DFT results

a single W atom adsorbed at an A-type, square-microfaceted step of Ag(111) was studied in PBEsol (remark: the same calculation in r2SCAN+rVV10 missed its lab check on barriers; the adatom is metastable, as it's lower once it enters or rearranges the surface), where its Ea for hopping on the upper terrace equals 0.053 eV, its energy barrier for hops parallel to the step, at its lower edge equals 0.493 eV, its energy barrier for an adatom at the upper step edge to hop down to the lower terrace equals 0.658 eV, its ΔEES for the hopping mechanism, ETS(descent) − ETS(terrace) equals 0.606 eV, its interlayer diffusion barrier by the exchange (push-out) mechanism, from the upper step edge equals 0.032 eV and its Schwoebel barrier for exchange at the step edge (descent saddle less terrace saddle) equals -0.020 eV. Within r2SCAN+rVV10, a single Ta adatom at an A step (with a square microfacet) of Cu(111) (remark: this method missed its lab check on barriers; the adatom is metastable, as it's lower once it enters or rearranges the surface; functionals disagree on its spin) is found to have an Ea for hopping on the upper terrace of 0.079 eV, an energy barrier for hops parallel to the step, at its lower edge of 0.308 eV, an energy barrier for an adatom at the upper step edge to hop down to the lower terrace of 1.077 eV, a ΔEES for the hopping mechanism, ETS(descent) − ETS(terrace) of 1.044 eV, an interlayer diffusion barrier by the exchange (push-out) mechanism, from the upper step edge of 0.037 eV and a Schwoebel barrier for exchange at the step edge (descent saddle less terrace saddle) of 0.004 eV. a single Nb adatom at a triangular-microfacet step edge (B step) on the (111) face of Pd was studied in RPBE (remark: the same calculation in r2SCAN+rVV10 missed its lab check on barriers; the adatom is metastable, as it's lower once it enters or rearranges the surface; the slab's magnetism may be an artefact), where its Ea for hopping on the upper terrace equals 0.020 eV, its energy barrier for hops parallel to the step, at its lower edge equals 0.220 eV, its energy barrier for an adatom at the upper step edge to hop down to the lower terrace equals 1.248 eV, its ΔEES for the hopping mechanism, ETS(descent) − ETS(terrace) equals 1.228 eV, its interlayer diffusion barrier by the exchange (push-out) mechanism, from the upper step edge equals 0.074 eV and its Schwoebel barrier for exchange at the step edge (descent saddle less terrace saddle) equals 0.054 eV. a single Pt adatom at a close-packed step on the Ir(100) surface was studied in r2SCAN+rVV10 (remark: this method missed its lab check on barriers), where its Ea for hopping on the upper terrace equals 1.035 eV, its energy barrier for hops parallel to the step, at its lower edge equals 0.781 eV, its energy barrier for an adatom at the upper step edge to hop down to the lower terrace equals 1.263 eV, its ΔEES for the hopping mechanism, ETS(descent) − ETS(terrace) equals 0.175 eV, its interlayer diffusion barrier by the exchange (push-out) mechanism, from the upper step edge equals 1.594 eV and its Schwoebel barrier for exchange at the step edge (descent saddle less terrace saddle) equals 0.506 eV. Within PBEsol, a single Sb adatom at a close-packed step on the W(110) surface (remark: the same calculation in r2SCAN+rVV10 missed its lab check on barriers) is found to have an Ea for hopping on the upper terrace of 0.679 eV, an energy barrier for hops parallel to the step, at its lower edge of 0.509 eV, an energy barrier for an adatom at the upper step edge to hop down to the lower terrace of 0.822 eV, a ΔEES for the hopping mechanism, ETS(descent) − ETS(terrace) of 0.414 eV, an interlayer diffusion barrier by the exchange (push-out) mechanism, from the upper step edge of 1.647 eV and a Schwoebel barrier for exchange at the step edge (descent saddle less terrace saddle) of 1.238 eV. Within RPBE, a single Bi adatom at a close-packed step on the Nb(110) surface (remark: the same calculation in r2SCAN+rVV10 missed its lab check on barriers; the slab's magnetism may be an artefact) is found to have an Ea for hopping on the upper terrace of 0.233 eV, an energy barrier for hops parallel to the step, at its lower edge of 0.428 eV, an energy barrier for an adatom at the upper step edge to hop down to the lower terrace of 0.850 eV, a ΔEES for the hopping mechanism, ETS(descent) − ETS(terrace) of 0.647 eV, an interlayer diffusion barrier by the exchange (push-out) mechanism, from the upper step edge of 0.818 eV and a Schwoebel barrier for exchange at the step edge (descent saddle less terrace saddle) of 0.614 eV. Within r2SCAN+rVV10, a single Co adatom at a close-packed step on the Mo(110) surface (remark: this method missed its lab check on barriers; the search for paths was incomplete; a saddle lies slightly off the traced path; functionals disagree on its spin; the slab's magnetism may be an artefact) is found to have an Ea for hopping on the upper terrace of 0.408 eV, an energy barrier for hops parallel to the step, at its lower edge of 0.414 eV, an energy barrier for an adatom at the upper step edge to hop down to the lower terrace of 0.849 eV, a ΔEES for the hopping mechanism, ETS(descent) − ETS(terrace) of 0.675 eV, an interlayer diffusion barrier by the exchange (push-out) mechanism, from the upper step edge of 0.913 eV and a Schwoebel barrier for exchange at the step edge (descent saddle less terrace saddle) of 0.739 eV. a single Zr adatom at a triangular-microfacet step edge (B step) on the (0001) face of Ru was studied in r2SCAN+rVV10 (remark: this method missed its lab check on barriers; the slab's magnetism may be an artefact), where its Ea for hopping on the upper terrace equals 0.387 eV and its energy barrier for hops parallel to the step, at its lower edge equals 0.266 eV. Within RPBE, a single Zr adatom at a B-type step on Zr(0001) (remark: the same calculation in r2SCAN+rVV10 missed its lab check on barriers; the program warned about an electronic state; the slab's magnetism may be an artefact) is found to have an Ea for hopping on the upper terrace of 0.015 eV, an energy barrier for hops parallel to the step, at its lower edge of 0.239 eV, an energy barrier for an adatom at the upper step edge to hop down to the lower terrace of 1.326 eV, a ΔEES for the hopping mechanism, ETS(descent) − ETS(terrace) of 1.212 eV, an interlayer diffusion barrier by the exchange (push-out) mechanism, from the upper step edge of 0.185 eV and a Schwoebel barrier for exchange at the step edge (descent saddle less terrace saddle) of 0.072 eV. a single Mg atom adsorbed at an A-type, square-microfaceted step of Re(0001) was studied in PBEsol (remark: the same calculation in r2SCAN+rVV10 missed its lab check on barriers), where its Ea for hopping on the upper terrace equals 0.070 eV, its energy barrier for hops parallel to the step, at its lower edge equals 0.264 eV, its energy barrier for an adatom at the upper step edge to hop down to the lower terrace equals 0.461 eV and its ΔEES for the hopping mechanism, ETS(descent) − ETS(terrace) equals 0.413 eV. Within RPBE, one adsorbed Al atom at an A-type step (square microfacet) of Al(111) with an alternating Al–In step edge (remark: the same calculation in r2SCAN+rVV10 missed its lab check on barriers; the adatom is metastable, as it's lower once it enters or rearranges the surface; the added element's arrangement is assumed) is found to have an Ea for hopping on the upper terrace of 0.060 eV, an energy barrier for hops parallel to the step, at its lower edge of 0.281 eV, an energy barrier for an adatom at the upper step edge to hop down to the lower terrace of 0.524 eV, a ΔEES for the hopping mechanism, ETS(descent) − ETS(terrace) of 0.491 eV, an interlayer diffusion barrier by the exchange (push-out) mechanism, from the upper step edge of 0.060 eV and a Schwoebel barrier for exchange at the step edge (descent saddle less terrace saddle) of 0.027 eV. Within RPBE, a single W adatom at a triangular-microfacet step edge (B step) on the (0001) face of Os (remark: the same calculation in r2SCAN+rVV10 missed its lab check on barriers) is found to have an Ea for hopping on the upper terrace of 0.726 eV, an energy barrier for hops parallel to the step, at its lower edge of 1.032 eV, an energy barrier for an adatom at the upper step edge to hop down to the lower terrace of 0.883 eV, a ΔEES for the hopping mechanism, ETS(descent) − ETS(terrace) of 0.302 eV, an interlayer diffusion barrier by the exchange (push-out) mechanism, from the upper step edge of 0.982 eV and a Schwoebel barrier for exchange at the step edge (descent saddle less terrace saddle) of 0.401 eV. a single Fe adatom at a close-packed step on the Au(100) surface was studied in PBEsol (remark: the same calculation in r2SCAN+rVV10 missed its lab check on barriers), where its Ea for hopping on the upper terrace equals 1.104 eV, its energy barrier for hops parallel to the step, at its lower edge equals 0.660 eV, its energy barrier for an adatom at the upper step edge to hop down to the lower terrace equals 1.332 eV, its ΔEES for the hopping mechanism, ETS(descent) − ETS(terrace) equals 0.276 eV, its interlayer diffusion barrier by the exchange (push-out) mechanism, from the upper step edge equals 0.311 eV and its Schwoebel barrier for exchange at the step edge (descent saddle less terrace saddle) equals -0.746 eV.